First-principles data

r²SCAN gives titanium nitride (No. 225) (under [111] uniaxial compressive stress) an E_strain at 12% compressive strain of 202.3 meV/atom, an E_strain at 14% compressive strain of 276.8 meV/atom, an E_strain at 16% compressive strain of 361.6 meV/atom, an E_strain at 18% compressive strain of 454.8 meV/atom, an E_strain at 19.3% compressive strain of 516.3 meV/atom and an E_strain at 20% compressive strain of 552.9 meV/atom.
r2SCAN + Landauer transport gives the Σ61 (650)[001] symmetric tilt grain boundary in fcc Al (remark: this method missed its lab check) a specific resistance of 0.259 fΩ m², a mean electron reflection probability of 26.2 % and an area-normalised Landauer conductance, G/A of 1.010 ×10¹⁵ S/m².
PBE0-D3(BJ) predicts that gaseous AlMe3(SMe2) has a total dipole moment of 4.25 D, a HOMO eigenvalue of -6.90 eV, a computed HOMO/LUMO gap, ΔEH-L of 6.48 eV, an E_ZPE of 482.8 kJ/mol, a standard molar entropy S°_m(298 K) of 484 J/(mol K) and a harmonic IR peak position of the most intense band of 733 cm⁻¹.
LDA on r2SCAN+rVV10 geometries predicts that w-CuBr with a 180° domain wall on (10-10) (zigzag polarity-inversion boundary (IDB*), +3% strain along both axes perpendicular to the polar axis) (remark: not checked against measurements) has a domain wall energy density of 25.9 mJ/m² and an energy barrier for domain-wall motion by one step, per unit area of 75.6 mJ/m².
PBEsol ΔSCF on HSE06 geometries predicts that an O atom (bonded to 2 Si at 1.59 to 1.64 Å with an angle of 155°; 2.7 Å from the defect's centre; 0.3 Å into the amorphous SiO2 from the interface) at an O vacancy with added N (charge -1; 0.1 Å into the Si0.5Ge0.5 from the interface) in a stack of SiO2 on Si0.5Ge0.5(001) strained to Si (remark: atoms' shifts narrowly missed their lab check; one small model of the interface; the alloy is an ordered stand-in; includes a wider rearrangement of the stack; atoms move off their sites) has an O 1s core-level shift with respect to the mean binding energy in the interior of a-SiO2 without the defect of -1.53 eV, an initial-state component of the O 1s binding-energy shift, referenced to the average peak position inside the pristine a-SiO2 of -0.64 eV and an O 1s CLS, screening part (ref. mean line inside defect-free a-SiO2) of -0.89 eV.
PBE0-D3(BJ)//ωB97X-D3(BJ) gives the gas-phase ion-pair formation e⁻ + GeHFCl2 → GeFCl2⁺ + H⁻ + e⁻ (remark: not checked against measurements) a thermodynamic threshold energy at 0 K of 11.60 eV.
HSE06 ΔSCF on r2SCAN+rVV10 geometries gives an O atom (in BCl3HHfO2; bonded to H, B and Hf) of the adsorbed product of the step B-O-H* + HfCl4 → B-O-HfCl3* + HCl (earlier: BCl3 binds at O-H and loses Cl as HCl, then H2O replaces the grafted group's Cl with OH, releasing HCl (twice)) on α-cristobalite SiO2(101) with 4.9 single silanols per nm² (coverage 0.61 per nm²) (remark: not checked against measurements; the product may have lower forms) a XPS chemical shift of O 1s vs. O bonded to 2 H in H2O(g) of -0.41 eV.
r2SCAN-D4//ωB97X-D3(BJ) gives the gas-phase ion-pair formation e⁻ + Sn(NMe2)3 → Sn(NMe2)2⁺ + NMe2⁻ + e⁻ (remark: not checked against measurements) a thermodynamic threshold energy at 0 K of 7.32 eV.
r²SCAN gives an O atom (neighbours Zn at 1.91 Å (which has 4 O), In at 2.07 Å (5 O), In at 2.07 Å (6 O); 2.41 Å from the defect) at interstitial H (charge 0; as H on metal; nearest metals Zn at 1.7 Å, Zn at 1.7 Å, Ga at 2.8 Å, In at 3.1 Å and In at 3.2 Å) in amorphous InGaZnO4 (cooled at 3 K/ps) (remark: a learned potential made the glass; the structure isn't a minimum in HSE06; this form is never the stable one in HSE06) a ¹⁷O Fermi contact term of -33.7 MHz, a smallest-magnitude principal value of the ¹⁷O hyperfine tensor of -5.4 MHz, a ¹⁷O hyperfine coupling Ayy (intermediate-magnitude principal value) of -5.8 MHz and a ¹⁷O hyperfine principal value (largest in magnitude) of -89.8 MHz.
binary-encounter-Bethe (BEB) theory on Hartree-Fock orbitals with an ωB97M-V threshold gives gaseous RuS2 (name: ruthenium disulfide) (remark: not checked against measurements; its ionization threshold is unsure; Hartree-Fock's electronic state may differ from DFT's; a ground state's spin is unsure) a maximum total ionisation cross section by electron impact of 11.6 Å² and a peak position of the electron-impact ionization cross section of 66 eV.
r²SCAN predicts that an O atom (bonded to 2 Ga and 2 Zn at 1.93 to 2.12 Å) in amorphous gallium-zinc oxide (1:5 Ga:Zn) (defect-free, melt-quenched sample 2) (remark: such values missed their lab check; a learned potential made the glass) has a nuclear quadrupole coupling constant C_Q of ¹⁷O of 2.46 MHz and a quadrupole asymmetry parameter η of 0.59.
r2SCAN on rescaled PBEsol geometries gives cleavage fracture on a (110) plane decorated with Cu_Fe substitutional defects in iron (No. 229) (Cu coverage 4.55 atoms nm⁻² or 1 per 4 primitive 1×1 cells, no net cell charge, cleavage through a 1.97 Å interlayer gap) (remark: not checked against measurements) a rigid ΔW_sep per Cu atom (doped minus pure crystal) of -0.61 eV, a σ_max of the rigid traction–separation curve (estimated at the PBEsol peak position) of 29.4 GPa and a relative change in maximum cleavage stress compared with the pristine crystal, estimated at the PBEsol peak-stress separation of -11.1 %.
r²SCAN predicts that an O atom (bonded to 2 In, 1 Ga and 1 Zn at 1.82 to 2.36 Å) in amorphous In-Ga-Zn oxide (In:Ga:Zn = 2:1:2) (defect-free, quenched sample 2) (remark: such values missed their lab check; a learned potential made the glass) has a nuclear quadrupole coupling constant C_Q of ¹⁷O of 2.56 MHz and a quadrupole asymmetry parameter η of 0.60.
ωB97X-D3(BJ) predicts that the reactant complex of the gas-phase ligand exchange Al(CH3CH(CH3)O)(CH3)2 + Zn(C2H5)2 → Al(CH3CH(CH3)O)(C2H5)(CH3) + Zn(C2H5)(CH3) (multiplicity = 1) has a ΔS with respect to the free reactants at 298 K and 1 bar of -209.2 J/(mol K), an O–Zn distance for the extra bond between the two reactants of 1.95 Å, a MBO of the extra O–Zn bond between the two reactants of 0.44 and a Σq_Hirshfeld (atoms of reactant 1) of -0.16 e.
transition-state theory on r2SCAN-D4//PBE0-D3(BJ) gives the gas-phase reaction HfCl4 + H2O → HfCl3(OH) + HCl (remark: not checked against measurements; the saddle lies below the separated products; the barrier from the reactants' complex may be much higher) a log10 of the pseudo-first-order rate coefficient (s⁻¹) at 200 °C under 100 Pa of the co-reactant of 2.5, a log10 of the pseudo-first-order rate coefficient (s⁻¹) at 300 °C under 100 Pa of the co-reactant of 2.7 and a log10 of the pseudo-first-order rate coefficient (s⁻¹) at 400 °C under 100 Pa of the co-reactant of 2.8.
DD-PBE0 on HSE06 geometries predicts that substitutional copper on the gallium site (Cu_Ga) in wurtzite gallium nitride (charge 0, spin 1, about Cs symmetry, nucleus: Ga with 4 N at 1.94 to 1.95 Å, 3.23 Å from the atom with the most spin, mean of 2 alike) (remark: the isotropic part lacks core polarization) has an isotropic hf interaction constant a of ⁶⁹Ga of -23.6 MHz and an axial hyperfine coupling constant b of ⁶⁹Ga (with A∥ = a + 2b) of -0.69 MHz.